Calculated properties

formula  space group  system  functional  remark  principal component of A(¹⁷O) with the smallest absolute value [MHz]  ¹⁷O HFC principal value A_ii (second largest in magnitude) [MHz]  ¹⁷O principal hyperfine coupling constant (largest in magnitude) [MHz]  core-polarization contribution to the ¹⁷O isotropic hyperfine coupling constant [MHz]
baddeleyite-type hafnium oxide  -  pair made of C incorporated on the O sublattice and Nb incorporated on the Hf sublattice, charge 0, spin 1/2, on the O site with 4 Hf at a mean 2.20 Å, about C1 symmetry, nucleus: O with 3 Hf at 2.12 to 2.26 Å and 1 Nb at 2.30 Å, 2.61 Å from the atom with the most spin  DFT-HSE06  this charge is never the stable one  -11.1  -11.3  -25.5  3.54
sapphire (alumina)  -  Hg incorporated on the Al sublattice, charge +1, spin 1, about C3 symmetry, nucleus: O with 4 Al at 1.86 to 1.98 Å, 4.74 Å from the atom with the most spin, mean of 3 alike  DFT-HSE06  -  -0.09  -0.11  -6.51  1.70
monoclinic zirconia  -  pair made of Sr incorporated on the Zr sublattice and a vacant O site, charge +1, spin 1/2, on the O site with 3 Zr at a mean 2.09 Å, about C1 symmetry, nucleus: O with 3 Zr at 2.17 to 2.34 Å and 1 O at 2.24 Å, with the most spin  DFT-HSE06  this charge is never the stable one  69.8  70.2  -269  97.0
anatase (titanium dioxide)  -  pair made of F incorporated on the O sublattice and Y incorporated on the Ti sublattice, charge +1, spin 1/2, about C2v symmetry, nucleus: O with 2 Ti at 2.13 to 2.14 Å and 1 Y at 2.33 Å, with the most spin  DFT-HSE06  a lower, rearranged state exists  80.4  83.0  -310  112
β-Ga2O3  C2/m  Be on Ga's site next to Ca on Ga's site, charge -1, spin 1/2, on the Ga site with 4 O at a mean 1.84 Å and the Ga site with 6 O at a mean 2.00 Å, about C1 symmetry, nucleus: O with 3 Ga at 1.84 to 1.95 Å, 2.76 Å from the atom with the most spin  DFT-HSE06  -  0.41  0.53  -10.2  2.60
MgO (magnesium oxide)  Fm-3m  pair made of B incorporated on the Mg sublattice and N incorporated on the O sublattice, charge +1, spin 1/2, about Cs symmetry, nucleus: O with 6 Mg at 2.00 to 2.14 Å, 3.18 Å from the atom with the most spin, mean of 2 alike  DFT-HSE06  this charge is never the stable one  1.04  1.06  -1.49  0.47